Simulation summary

r²SCAN+rVV10 gives Cl16NaTi6 (space group P-3m1, No. 164) a mean atomic volume of 22 Å³/atom.
r²SCAN+D4 predicts that C2Cl10O2Pt5 (space group P1, No. 1) has a ΔH_f of -0.6 eV per atom.
r²SCAN gives Li3Eu4As3F2 (space group R3m) (remark: the magnetic order is undecided) a largest atomic magnetic moment of 6.87 Bohr magnetons, a volume magnetization μ_0M of 1.31 T, a magnitude of the spin polarisation of the Fermi-level density of states of 100 % and an energy by which FM order is favored over the best competing order of 1 meV per magnetic atom.
HSEsol predicts that Cs2Hg6S7 (space group P4_2nm, No. 102) has a ΔH_f of -0.5 eV per atom.
r²SCAN predicts that Cl3O2P (space group P2_1, No. 4) has a mass per unit volume of 1.79 g/cm³, an E_hull (compound itself excluded from the hull) of 169 meV atom⁻¹ and an E_coh of 3.19 eV per atom.
the RPA on formation and cohesion (on PBEsol's orbitals) gives L12 Pd3Sn (space group Pm-3m) (remark: from white Sn) a formation energy in the random phase approximation of -0.58 eV per atom.
r²SCAN+rVV10 gives AuLuSe2 (space group Pnma, No. 62) a magnetic moment per atom of 0.0 μB/atom.
r²SCAN predicts that B2CoO4 (space group C2/c, No. 15) has a largest atomic magnetic moment of 2.58 Bohr magnetons, a volume magnetization μ_0M of 0.00 T and an energy by which FM order is favored over the best competing order of -28 meV per magnetic atom.
r²SCAN+U gives Cr2O4Si (space group Fddd, No. 70) a mass per unit volume of 4.23 g/cm³.
r²SCAN+rVV10 predicts that Au3KPo2 (space group P-3m1, No. 164) has a modulus of rigidity (G) of 9 GPa and a Young's modulus of 23 GPa.
HSE06 predicts that HfWO5 (space group P4/nmm) has a ΔH_f of -2.7 eV per atom.
r²SCAN predicts that B5Ir3W2 (space group Immm, No. 71) (non-spin-polarized) has a ΔH_f of 0.1 eV per atom.